Simulation summary

At the PBE0-D3(BJ)//ωB97X-D3(BJ) level, gaseous Sb(OMe)3 (name: trimethoxoantimony) (remark: not checked against measurements) shows a vertical ionization energy of 9.45 eV, an adiabatic ionization energy of 8.96 eV, an adiabatic electron affinity of 0.29 eV and an anion vertical detachment energy of 2.00 eV.
At the ωB97M-V//ωB97X-D3(BJ) level, gaseous IrO2H2 (name: dihydridodioxoiridium) (remark: not checked against measurements; unsure, as CCSD(T) disagrees) shows a vertical ionization energy of 9.79 eV and an adiabatic ionization energy of 9.40 eV.
At the B2GP-PLYP-D3(BJ)//ωB97X-D3(BJ) level, gaseous InH (name: indium monohydride) (remark: not checked against measurements) shows a vertical ionization energy of 7.96 eV, an adiabatic ionization energy of 7.95 eV, a vertical electron affinity of 0.23 eV, an adiabatic electron affinity of 0.24 eV and an anion vertical detachment energy of 0.24 eV.
According to ωB97M-V//ωB97X-D3(BJ), gaseous AsHF2 (name: difluoroarsine) has a vertical ionization energy of 11.27 eV.
According to r²SCAN-D4//ωB97X-D3(BJ), gaseous LuBr2 (name: lutetium dibromide) (remark: not checked against measurements) has a vertical ionization energy of 7.06 eV, an adiabatic ionization energy of 6.88 eV, a vertical electron affinity of 1.44 eV, an adiabatic electron affinity of 1.56 eV and an anion vertical detachment energy of 1.71 eV.
According to ωB97M-V//ωB97X-D3(BJ), gaseous W(OH)3 (name: trihydroxotungsten) (remark: not checked against measurements; a ground state's spin is unsure) has a vertical ionization energy of 7.68 eV, an adiabatic ionization energy of 6.21 eV, a vertical electron affinity of 0.67 eV and an adiabatic electron affinity of 0.84 eV.
According to B2GP-PLYP-D3(BJ)//ωB97X-D3(BJ), gaseous IrH(CO) (name: carbonylhydridoiridium) (remark: not checked against measurements) has a vertical ionization energy of 8.50 eV, an adiabatic ionization energy of 8.46 eV, a vertical electron affinity of 1.06 eV and an anion vertical detachment energy of 2.87 eV.
At the ωB97M-V//ωB97X-D3(BJ) level, gaseous SiPh(OMe)2 (name: dimethoxo(phenyl)silicon) (remark: not checked against measurements) shows a vertical ionization energy of 7.00 eV, an adiabatic ionization energy of 5.55 eV, a vertical electron affinity of 0.75 eV, an adiabatic electron affinity of 1.57 eV and an anion vertical detachment energy of 2.27 eV.
At the r²SCAN-D4//ωB97X-D3(BJ) level, gaseous YEtCl2 (name: dichloro(ethyl)yttrium) (remark: not checked against measurements) shows a vertical ionization energy of 8.71 eV, an adiabatic ionization energy of 7.82 eV, a vertical electron affinity of 0.80 eV, an adiabatic electron affinity (the anion is rearranged) of 1.08 eV and an anion vertical detachment energy (the anion is rearranged) of 1.39 eV.
According to r²SCAN-D4//ωB97X-D3(BJ), gaseous MoF4Cl (name: chlorotetrafluoromolybdenum) (remark: not checked against measurements) has a vertical ionization energy of 9.58 eV, an adiabatic ionization energy of 9.38 eV, a vertical electron affinity of 2.23 eV, an adiabatic electron affinity of 3.23 eV and an anion vertical detachment energy of 3.61 eV.
At the PBE0-D3(BJ)//ωB97X-D3(BJ) level, gaseous Ta(OH)3 (name: trihydroxotantalum) (remark: not checked against measurements) shows a vertical ionization energy of 6.29 eV and an adiabatic ionization energy of 6.17 eV.
According to PBE0-D3(BJ)//ωB97X-D3(BJ), gaseous CoCl2(py) (name: dichloro(pyridine)cobalt) (remark: not checked against measurements) has a vertical ionization energy of 8.96 eV, an adiabatic ionization energy of 8.58 eV, a vertical electron affinity of 1.34 eV, an adiabatic electron affinity of 1.39 eV and an anion vertical detachment energy of 1.53 eV.